Simulation summary

Formula & Symmetry & Case & Functional & Remark & eQV_zz/h at the ¹⁷O nucleus [MHz] & net unpaired spin inside the atomic Voronoi polyhedron [electrons] \\
\hline
polar orthorhombic hafnium oxide & No. 29 & substitutional Si on the Hf site adjacent to substitutional N on the O site, charge 0, spin 1/2, on the O site with 3 Hf at a mean 2.10 Å, about C1 symmetry, nucleus: O with 1 Si at 1.97 Å and 3 Hf at 2.14 to 2.30 Å, 2.64 Å from the atom with the most spin & r2SCAN on HSE06 geometries & this charge is never the stable one; the electron may be partly the host's own & -1.81 & 0.025 \\